Simulation summary

binary-encounter-Bethe (BEB) theory on Hartree-Fock orbitals with an ωB97M-V threshold run on gaseous RuH2F2, name: difluorodihydridoruthenium (remark: not checked against measurements; Hartree-Fock's electronic state may differ from DFT's) finished: electron-impact total ionization cross section (TICS) at 100 eV = 6.90 Å², electron-impact total ionization cross section (TICS) at 200 eV = 6.16 Å², electron-impact total ionization cross section (TICS) at 500 eV = 4.00 Å², electron-impact total ionization cross section (TICS) at 1000 eV = 2.53 Å²
rev-vdW-DF2 on r²SCAN+rVV10 geometries run on amorphous organosilicate dielectric (SiCOH) averaging 0.33 methyl groups per silicon atom (simulated as Si30C10O55H30), reaction Si-O + H2O → Si-OH + H-O of one molecule with one Si-O bond, scission of a representative 1.6 Å bond, with 4 O around the attacked silicon and 2 Si subtending 145° at the leaving oxygen (remark: not checked against measurements; the glass is a bond-switching model) finished: encounter complex energy relative to the infinitely separated molecule and glass = -0.26 eV
PBEsol on rescaled r²SCAN geometries (VASP) run on InAs (F-43m), Bi on As's site at the intrinsic stacking fault on (111), charge 0, relative to its site in the bulk (remark: not checked against measurements) finished: segregation energy E_seg (negative if favourable) in locally hexagonal stacking, 0.4 Å from the fault centre on the anion-face side = -0.007 eV, segregation energy in a hexagonally stacked layer 3.1 Å from the fault centre towards the cation face = -0.005 eV
DFT-r2SCAN run on a-InGaZnO (In:Ga:Zn = 4:2:3), O atom (bonded to 1 In, 1 Ga and 1 Zn at 1.80 to 2.14 Å), melt-quench model no. 1, without defects (remark: such values missed their lab check; a learned potential made the glass) finished: ¹⁷O C_Q = -3.40 MHz, EFG tensor asymmetry = 0.71
DFT-r2SCAN run on Mn at the coincidence interface of Ir(111) with Ti-terminated TiN(111), one solute atom per 1.02 nm², matched at 16:13 surface cells, rotated by 13.9°, TiN strained by 0.8% and 0.8% (remark: not checked against measurements; an idealized interface, with no sites tried inside the TiN; the conductor would break within itself first) finished: surface segregation energy, substitutional solute in bulk Ir to the TiN fracture surface, negative if bound = 1.38 eV
DFT (LDA) run on antiparallel bilayer of SnS2 on H-MoTe2 in AbA CbA stacking, stacking written from the bottom layer up, anion sites capitalized, lattice mismatch fully accommodated by strain (remark: not checked against measurements) finished: total energy minus that of the AbA BaC stacking sequence = 13.30 meV per unit cell, perpendicular distance between facing atomic planes of neighbouring layers = 2.993 angstrom, change in electrostatic potential from the bottom vacuum to the top vacuum = -230.9 mV, interlayer shear mode frequency in the rigid-layer approximation = 20.8 1/cm, rigid-layer compressional mode frequency = 29.6 1/cm
transition-state theory on r²SCAN+rVV10 run on amorphous SiO2 film surface with an areal OH density of 4.1/nm², reaction O-H* + Ru(dmbd)(CO)3 → O-Ru(CO)3(dmbd·H)* (Ru(dmbd)(CO)3 = tricarbonyl(2,3-dimethylbutadiene)ruthenium) at a full inhibitor layer of trimethoxy(propyl)silane (bound by Si(nPr)(OMe)3 + H* → SiC5H13O2* + CH4O; 2.8 per nm²), lateral cell area 1.45 nm², under 10 Pa of gas (remark: not checked against measurements; from a constrained structure, not a true saddle; one patch of a glass that a learned potential made; the slab has a lower form; with estimated vibrations) finished: log10 of the frequency factor for reaction of the adsorbed molecule in s⁻¹ at 250 °C = 11.1, log10 k_fwd (k_fwd in s⁻¹, adsorbed reactant) at 250 °C = -39.5
r²SCAN with HSE06 band edges run on orthorhombic Hf1 O2 (Pca21), point defect Pd_Hf (remark: less sure for a partly filled d or f shell; the host's gap may be too narrow) finished: (−2/−3) thermodynamic transition level above the valence band edge = 3.91 eV, (−2/−3) thermodynamic transition level below the conduction band edge = 2.17 eV, (−3/−4) thermodynamic transition level above the valence band edge = 4.26 eV, (−3/−4) thermodynamic transition level below the conduction band edge = 1.82 eV
RPBE run on rock-salt TiC (Fm-3m), Sn on Ti's site (remark: not checked against measurements) finished: one third of the trace of the isotropic elastic dipole tensor, Tr(P)/3 (positive if the defect expands the lattice) = 10.4 eV
DFT (LDA) run on polar orthorhombic (Pca21) HfO2 with Ba on 6.25% of the cation sites and Mo on 6.25% of the cation sites, stress-free, one quasi-random Hf28Ba2Mo2O64 cell, single domain, axis 1 the long one and 3 along the polarization as counted from fluorite (remark: not checked against measurements) finished: effective d33,f of a film clamped by its substrate, along c = -5.85 pm/V
DFT-r2SCAN run on amorphous Ga-Zn oxide (Ga:Zn = 1:5), H atom (neighbours Zn at 1.68 Å (which has 3 O), Zn at 1.75 Å (3 O); nearest O at 2.90 and 2.93 Å) at an O vacancy holding one H (charge 0; as H on metal; the missing O was bonded to 1 Ga and 2 Zn; nearest metals Zn at 1.8 Å, Zn at 2.1 Å, Zn at 2.7 Å, Zn at 2.8 Å and Ga at 2.8 Å) (remark: not checked against measurements; a learned potential made the glass; the structure isn't a minimum in HSE06; this form is never the stable one in HSE06) finished: ¹H isotropic hyperfine coupling constant = 6.3 MHz, principal ¹H hyperfine coupling constant of least magnitude = 5.2 MHz, intermediate-magnitude principal value of the ¹H hyperfine tensor = 5.8 MHz, largest-magnitude principal value of the ¹H hyperfine tensor = 7.7 MHz
B2GP-PLYP-D3(BJ)//ωB97X-D3(BJ) run on gas-phase dissociative electron attachment e⁻ + SiH2(NEt2) → SiH2 + NEt2⁻ (remark: not checked against measurements) finished: thermodynamic threshold (T = 0 K) = 2.35 eV